formula & symmetry & case & theory & remark & result \\
\hline
Ru(0001), with a quarter layer of O in hcp hollows (2×2) & - & band of the umbrella of CH3 bonded to N (mixed with the antisymmetric deformation of CH3 bonded to N; 7 modes per cell) at the reacting site after the step Hf(NMe2)4 → Hf(NMe2)3* + NMe2*, 1.0 nm² cell & rev-vdW-DF2 & such values missed their lab check in r2SCAN+rVV10; the product may have lower forms & intensity-weighted centroid of the harmonic frequencies 1391 cm-1 \\
α-Al2O3 & R-3c & Bi on Al's site, charge -1, spin 1/2, about C3 symmetry, nucleus: Bi with 3 O at 2.14 Å, part of the defect and with the most spin & PBEsol on HSE06 geometries & the isotropic part lacks core polarization & ²⁰⁹Bi isotropic hyperfine parameter a -500 MHz; anisotropic ²⁰⁹Bi hyperfine constant b (A∥ = a + 2b) 878 MHz \\
SiH$_{2}$I on Si-precovered (13.7 nm⁻²), Si-terminated NbSi$_{2}$(10$\bar{1}$2) & - & 1.53 nm² cell & rev-vdW-DF2 & the layer has a lower arrangement that the search missed & shortest bond from adsorbate Si to surface Si 2.35 Å; d$_{max}$(Si-H) within the adsorbate 1.50 Å; length of the Si–I bond in the adsorbed state 2.49 Å \\
Al$_{4}$Sb$_{3}$As & P$\bar{4}$3m & Cr$_{i}$, an ordered alloy & r2SCAN+rVV10 with HSE06 band edges & a lower state may be missing; a further charge may be stable & lowest stable defect charge state 0.00 e \\
Y–O bond cleavage by F⁻ in the yttrium silicate cluster model Y(OH)$_{2}$(H$_{2}$O)-OSi(OH)$_{3}$ in aqueous solution & - & 3 further explicit waters, etchant at 1 mol/L, an alternative to the lowest path found, a path on which the metal first binds the new group & LC-ωPBE-D3(BJ)/SMD//B3LYP-D4 & this method missed its lab check; the vibrations don't confirm a saddle; the metal has fewer neighbors than in many solids, so may react far more easily than its film; the metal may hold too few waters; ωB97M-V's barriers on metals are below measured ones; forms with a further bridge, which can be much lower, were left out & activation free energy at 25 °C (largest rise from the reactants or any earlier minimum) 34.6 kJ/mol \\
amorphous oxide of Ga and Zn in the atomic ratio 1:2 & - & O atom (bonded to 1 Ga and 3 Zn; 3.89 Å from the defect) at an O vacancy (charge 0; the missing O was bonded to 1 Ga and 3 Zn; nearest metals Ga at 1.4 Å, Zn at 2.0 Å, Zn at 2.4 Å, Zn at 2.5 Å and Ga at 3.4 Å) & LAK on r2SCAN geometries & such values missed their lab check; a learned potential made the glass; includes a lasting rearrangement of the glass & nuclear quadrupole coupling constant C_Q of ¹⁷O -2.06 MHz \\
CCHCHC adsorbed on the Al/Ru termination of RuAl(110) & - & - & rev-vdW-DF2 & - & Bader charge on the adsorbate (net) -1.42 e; ΔΦ (after minus before adsorption) at one adsorbate per 1.01 nm² -0.29 eV; highest adsorbate normal-mode frequency (harmonic approximation) 3048 cm-1 \\
[Ca(HSO$_{4}$)(H$_{2}$O)$_{7}$]⁺(aq) = [Ca(SO$_{4}$)(H$_{2}$O)$_{7}$](aq) + H⁺(aq) & - & ligand, in any protonation state: sulfate & ωB97M-V/SMD//B3LYP-D4 with no outer waters and a literature proton hydration energy & this method missed its lab check; the method's mean absolute error on like measurements is 4.1 log units & −log₁₀ K$_{a}$ (T = 25 °C) 0.3; standard Gibbs free energy of reaction at 25 °C 1.6 kJ/mol \\